crystal	symmetry	method	remark	formation enthalpy [eV/atom]
VZn₃Cu₂	P4/mmm	PBEsol	-	-0.1
AlGa₃P₂Sb₂	Pm	LDA	-	-0.3
pyrochlore Lu2Hf2O7	Fd-3m	optB88-vdW	doubtful: it includes the strain energy of another functional's geometry	-3.8
Hf₄N	Cmmm	LDA	-	-0.9
Na₅BiF₈	C2/m	SevenNet-0 (machine-learned potential)	-	-2.6
Sr₃SnO₄	Amm2	LDA	-	-2.9
Au3Li	P4/mmm	r2SCAN+SOC	-	-0.3
Ba3Sr5Pb16	Pm	PET-MAD-S 1.6 (machine-learned potential)	-	-0.5
Sb₄AsPS₄	Cm	LDA	doubtful: it includes the strain energy of another functional's geometry	-0.2
Bi₂Sb₂SeTe₅	C2/m	LDA	-	-0.2
RuPdZn₂	Fm3̄m	HSE06	-	-0.3
BaPtO₃	Cmcm	LDA	doubtful: it includes the strain energy of another functional's geometry	-1.8
brownmillerite Ca₂Co₂O₅	Ima2	r2SCAN	not the ground state; doubtful: the cell's symmetry or starting geometry may have kept it from a lower structure	-2.1
Mg₅PdIn	P4/mmm	HSE06	-	-0.3
Ta₈Co₂SiGe	P422	LDA	-	-0.4
ZnAg₂TiS₄	I4̄	LDA	doubtful: it includes the strain energy of another functional's geometry	-0.7
K₂SrI₄	C2/m	HSE06	doubtful: it includes the strain energy of another functional's geometry	-1.8
Zr₄AgAl₃	Pmmm	rev-vdW-DF2	-	-0.4
AuInTe2	P-4m2	PBEsol	-	-0.2
PdCuAsO	P4/nmm	SCAN	doubtful: it includes the strain energy of another functional's geometry	-0.4
NbPO5	P4/nmm	r2SCAN	-	-2.7
KRbS	P6₃/mmc	PBEsol	-	-1.0
CdGeAsSb	Cc	optB88-vdW	-	0.0
PbBe₂ZnSe₄	Pm	PBEsol+D3(BJ)	doubtful: it includes the strain energy of another functional's geometry	-0.5